## As1 S2 (No. 12), -1% uniaxial strain along [010]
HSE06+D3 results
calculated smallest direct gap: 2.190 eV
hole mass (harmonic mean over directions): 0.391 m_e
energy relative to the unstrained cell: 0.643 meV/atom
uniaxial stress, positive in tension: -0.851 GPa